Computed values

AgY3As2Te2 (space group P-4m2); PET-MAD-S 1.6 (machine-learned potential); volume: 31.5 Å³ per atom
Cu2NbVO6 (space group R3); WC; mean electron effective mass: 1.98 electron masses